We ran DFT (r2SCAN) on Nb3Te4 (P63/m) and found that its elastic stiffness coefficient c33 is 130.7 GPa, its elastic stiffness coefficient c44 is 54.65 GPa, its ν (Hill average) is 0.242, its polycrystalline longitudinal sound velocity is 3.988 km/s, its S-wave velocity of the polycrystalline material is 2.327 km/s and its Debye temperature Θ_D from the average sound velocity is 257.8 K.

When Ga4Te2SeS (P3m1) is calculated with PBE+D3(BJ), the elastic stiffness coefficient c33 is 33.86 GPa, the elastic stiffness coefficient c44 is 9.93 GPa and the ν (Hill average) is 0.254.